Simulation summary

r2SCAN meta-GGA predicts that the La-Y compound La2Y3 (R-3m) has a K_0 of 32 GPa.

r2SCAN meta-GGA gives the Sc-Ru-Pd compound Sc4Ru3Pd (P4/mmm) a K_0 of 145 GPa.

r2SCAN meta-GGA predicts that NiSn4 (Ccce) has a K_0 of 60 GPa.

r2SCAN meta-GGA predicts that ordered Hf0.5Zr0.5N (P63/mmc) has a K_0 of 263 GPa.

r2SCAN meta-GGA gives Hf3GeC2 (P63/mmc) a K_0 of 185 GPa.

r2SCAN meta-GGA predicts that the Y-Ni-In compound Y4Ni2In5 (P2/m) has a K_0 of 69 GPa.

r2SCAN meta-GGA predicts that Cu4GeP10 (R3m) has a K_0 of 57 GPa.

r2SCAN meta-GGA gives the Sr-Ag-Zn compound Sr2AgZn (Amm2) a K_0 of 28 GPa.